Computed values

Task: estimate the PBEsol result for Hf4GeC2P [P-6m2, hexagonal].
Answer: density of states within about 0.2 eV of the Fermi level 0.319 states/eV per atom, shear modulus (Hill average) 116.4 GPa, Young's modulus (Hill average) 286.2 GPa, elastic constant C11 306.5 GPa, elastic constant C12 89.40 GPa and elastic constant C13 119.5 GPa

Q: What does GAM give for Ba2GaO3Br [P4/nmm, tetragonal]?
A: The mean electronic relative permittivity is 4.144, the long-wavelength refractive index (mean over directions) is 2.036 and the birefringence (extraordinary less ordinary index) is -0.081.